Calculated properties

derived from harmonic phonons (r²SCAN+U, with PBE+U's Born charges) run on HgMnF₆ (mercury manganese fluoride) (space group R3̄) finished: volumetric specific heat at 298 K from r2SCAN+U harmonic phonons = 2.57 MJ/(m³·K)